{"formula": "OsTeS", "sg": "P2_13, cubic", "case": "(100) slab", "xc": "DFT (r2SCAN)", "surface energy σ [J m⁻²]": 1.14}
{"formula": "CdZn2F6", "sg": "Pbcn, orthorhombic", "case": "(311) slab", "xc": "DFT (r2SCAN)", "surface energy σ [J m⁻²]": 0.57}
{"formula": "La4YON4", "sg": "C2/m, monoclinic", "case": "(31-2) slab", "xc": "r²SCAN+rVV10", "surface energy σ [J m⁻²]": 0.96}
{"formula": "Mg11Zn4TiS16", "sg": "I-42m", "case": "(211) surface", "xc": "DFT (r2SCAN)", "remark": "may be polar", "surface energy σ [J m⁻²]": 0.84}
{"formula": "Rb2ZnCl4 (rubidium zinc chloride)", "sg": "Pnma, orthorhombic", "case": "(210) slab", "xc": "r²SCAN+rVV10", "surface energy σ [J m⁻²]": 0.23}
{"formula": "K2Ir3Ge2As", "sg": "Cmcm, orthorhombic", "case": "(010) slab", "xc": "DFT (r2SCAN)", "surface energy σ [J m⁻²]": 0.27}
{"formula": "Na7Be8MnSiO4(AsO4)7", "sg": "P1", "case": "(100) surface", "xc": "DFT (r2SCAN)", "surface energy σ [J m⁻²]": 0.75}
{"formula": "CoGaAl2O6", "sg": "Cm, monoclinic", "case": "(010) slab, treated as non-magnetic", "xc": "DFT (r2SCAN)", "surface energy σ [J m⁻²]": 2.27}